Calculated properties

We ran HSE06 hybrid DFT on GaAgTeI$_{2}$ (space group Cm) and found that its calculated band gap is 2.49 eV.
We ran HSE06 hybrid DFT on Cs$_{2}$Se$_{2}$O$_{7}$ (space group C2/c) and found that its calculated band gap is 5.43 eV.
We ran r2SCAN meta-GGA on Sn$_{2}$W$_{3}$ (space group P-3m1) (no spin) and found that its calculated band gap is 0.00 eV.
When Ni$_{3}$Co$_{3}$P$_{2}$S (space group P-62m) is calculated with r2SCAN meta-GGA, the calculated band gap is 0.00 eV.
When Ba$_{2}$V$_{3}$BF$_{22}$ (space group R3) is calculated with HSE06 hybrid DFT, the calculated band gap is 4.56 eV.
When Cs3Sb2Br6Cl3 (space group P-3m1) is calculated with HSE06 hybrid DFT, the calculated band gap is 2.55 eV.
When Cr$_{2}$PtRb$_{2}$Se$_{4}$ (space group Fmmm) is calculated with HSE06 hybrid DFT, the calculated band gap is 1.85 eV.
We ran DD-r2SCANH on Al$_{2}$CaO$_{4}$ (space group P2$_{1}$/c) and found that its calculated band gap is 8.32 eV.
When Al$_{3}$Be$_{6}$MgCa$_{2}$P$_{9}$ (space group P6$_{3}$) is calculated with HSE06 hybrid DFT, the calculated band gap is 1.31 eV.
When CuKTe$_{3}$ (space group P2$_{1}$/m) is calculated with HSE06 hybrid DFT, the calculated band gap is 0.00 eV.
When AlGa$_{3}$N$_{4}$ (space group Pmn2$_{1}$) is calculated with an optimally tuned hybrid with spin-orbit coupling, the calculated band gap is 4.25 eV. In the lab, Al0.25Ga0.75N (alloy) shows an optical gap of 4.2 eV (film, nanostructure, 10 K, approximate absorption edge, waveguide layer in GaN quantum dot heterostructure, photoluminescence excitation).
When Mo$_{2}$O$_{5}$ (space group C2/m) is calculated with r2SCAN+U, the calculated band gap is 1.35 eV.
We ran HSEsol on Li10Hg2S7 (space group Fmm2) and found that its calculated band gap is 3.62 eV.
We ran r2SCAN meta-GGA on Ag$_{3}$Ge$_{2}$ (space group C2/m) and found that its calculated band gap is 0.00 eV.
We ran r2SCAN meta-GGA on Nb$_{3}$U (space group R-3m) and found that its calculated band gap is 0.00 eV.
We ran r2SCAN meta-GGA on CaBaGe$_{2}$O$_{6}$ (space group C2/c) (no spin) and found that its calculated band gap is 3.62 eV.